{"formula": "bilayer of H-MoSTe (Te-Mo-S from the bottom) on H-MoSTe (S-Mo-Te from the bottom) sliding from AbA BcB to AbA CaC stacking", "case": "sites lettered from the bottom, anions in capitals", "xc": "LDA", "remark": "the same calculation in r2SCAN+rVV10 missed its lab check", "width of a shear domain wall in the Frenkel–Kontorova model [nm]": 3.93}
{"formula": "pair of identically oriented H-WTe₂ monolayers gliding over each other from AbA BcB to AbA CaC stacking", "case": "sites lettered from the bottom, anions in capitals", "xc": "rev-vdW-DF2", "remark": "the same calculation in r2SCAN+rVV10 missed its lab check; sensitive to the choice of valence shells", "width of a shear domain wall in the Frenkel–Kontorova model [nm]": 3.58}
{"formula": "a bilayer of MoSSe (Se-Mo-S from the bottom) on MoSSe (S-Mo-Se from the bottom) sliding from AbA BcB to AbA CaC stacking", "case": "under a vertical pressure of 1 GPa, sites lettered from the bottom, anions in capitals", "xc": "rev-vdW-DF2", "remark": "the same calculation in r2SCAN+rVV10 missed its lab check; sensitive to the choice of valence shells", "width of a shear domain wall in the Frenkel–Kontorova model [nm]": 3.34}